Simulation summary

DFT (LDA) run on As1 Ca3 Cd2 P3 [Cm] finished: electronic DOS in a window of about ±0.2 eV centered on the Fermi energy = 0.113 states/eV per atom
DFT (LDA) run on F1 K1 O3 Si1 Sr1 [P-6m2], lattice parameters set to KSrCO3F values finished: calculated E_gap = 2.78 eV
optPBE-vdW run on ordered In0.6Al0.4P [R3m], (11-20) in-plane biaxial strain of -2% finished: conduction-band effective mass = 0.41 m₀
RPA@r2SCAN run on BiSF [P3m1] finished: E_form = -1.30 eV per atom
PET-OMat-S (machine-learned potential) run on Cr10 W1 [C2/m] (remark: without LO-TO splitting) finished: maximum zone-center phonon frequency (no LO-TO splitting) = 340 cm⁻¹
DFT-PBEsol run on Co1 Ge2 Mn1 Y1 [I-4m2] finished: electronic DOS in a window of about ±0.2 eV centered on the Fermi energy = 0.969 states/eV per atom, electron spin polarization in an energy window around E_F = -40.87 %, largest atomic spin magnetic moment = 2.316 Bohr magnetons
vdW-DF2 run on Ga3 In4 P6 Sb1 [R3m] finished: cell volume per atom = 27.4 A^3/atom
r2SCAN-L run on Al3 Pd2 Y1 [P6/mmm], lattice parameters set to UPd2Al3 values finished: electronic DOS in a window of about ±0.2 eV centered on the Fermi energy = 0.432 states/eV per atom
DFT-PBEsol run on B4 U1 W1 [Cmmm], (001) in-plane biaxial strain of +1% (remark: doubtful) finished: largest atomic spin magnetic moment = 0.571 Bohr magnetons
DFT-PBEsol run on Al2 Ga1 N3 [Amm2], lattice parameters set to InAl2N3 values finished: conduction-band effective mass = 0.19 m₀
DFT (LDA) run on Mn4Fe2PtNi3 [P4mm] finished: magnetic moment = 1.30 μB/atom
r2SCAN+rVV10 run on SO2Cl2 [Fdd2] (remark: doubtful) finished: hole eff. mass (directional harmonic avg.) = 7.933 m₀
DFT-PBEsol run on Ga2 Mo3 Ru3 [R3m], (0001) in-plane biaxial strain of +2% finished: cell volume per atom = 14.5 A^3/atom
DFT-r2SCAN run on Cd1 Sc2 [I4/mmm] finished: crystallographic density D_x = 4.873 g/cm3, average nearest-neighbor distance ⟨d_NN⟩ = 3.113 angstrom, lattice parameter a = 3.226 angstrom, c-axis length = 13.25 angstrom, mean bond length between the Cd site and its 8 nearest neighbours = 3.113 angstrom
MS-B86bl run on Mn3 Si1 [Pm-3n], AFM, alternating (111) planes finished: electronic DOS in a window of about ±0.2 eV centered on the Fermi energy = 0.844 states/eV per atom, largest atomic spin magnetic moment = 1.286 Bohr magnetons; vs measured: Mn3 Si1 (DO3, Fm-3m): ordered moment 0.19 μB (for Mn, A,C site)
MACE-MPA-0 (machine-learned potential) run on HfZrV6Ge4 [Amm2], +1.2% biaxial strain in the (001) plane finished: cell volume per atom = 15.8 A^3/atom